[r2SCAN meta-GGA] Cr2CdS4 thiospinel (remark: doubtful: it includes the strain energy of another functional's geometry): formation energy = -1.0 eV/atom
[BEEF-vdW] C4H10Br2AuN10 (P-1): DOS near EF (about ±0.4 eV) = 0.104 states/eV per atom
[r2SCAN+D3(BJ)] CdClI (C2/m): bulk modulus B0 = 20 GPa
[HSE06 hybrid DFT] InSnSbTe4, two-dimensional crystal: computed direct band gap = 1.020 eV
[HSEsol] rock salt InN: computed direct band gap = 2.165 eV, modulus of rigidity (Hill average) = 118.8 GPa, Young's modulus (Voigt–Reuss–Hill average) = 299.0 GPa, elastic tensor component C11 = 326.2 GPa, elastic tensor component C12 = 145.8 GPa, elastic tensor component C44 = 142.9 GPa [experiment: InN (P63mc): band gap 0.7 eV (approximate)]
[r2SCAN meta-GGA] AlIn4P3As2 (I-4m2), on the lattice of In4AlP3Sb2: bulk modulus B0 = 42 GPa
[DFT (PBEsol)] IrCu3Nb2 (P6_3/mmc): formation energy = -0.1 eV/atom
[vdW-DF-cx] CdTl2MgF6 (P4/mmm) (remark: doubtful): hole conductivity effective mass (directional harmonic mean) = 0.925 m₀
[DFT (PBEsol)] 10H-ZnS, +2.25% shear strain between [11-20] and [1-100]: electron band mass = 0.17 m₀ [experiment: unstrained ZnS (phase not stated): electron mass 0.28 m_e (at Γ)]
[HSE06 hybrid DFT] TaCo8 (I4/mmm), no spin (remark: doubtful: it includes the strain energy of another functional's geometry): relative energy (reference: run with ferromagnetic initial moments) = 907.4 meV per Co atom
[r2SCAN meta-GGA] Ga2Al2InSb3As2 (Cm): average of the 4 shortest interatomic distances from the Sb site = 2.694 angstrom
[PET-OMAD-S (machine-learned potential)] Y2LaCaTe4 (P2/m), +1.6% uniaxial strain along [001]: volume per atom = 30 Å³ per atom